DFT results

## PtSnS4 (space group P2/m, #10)
LDA results
remark: doubtful: it includes the strain energy of another functional's geometry
mixing energy relative to SnS2 and PtS2 in the P-3m1 structure: -21.30 meV per atom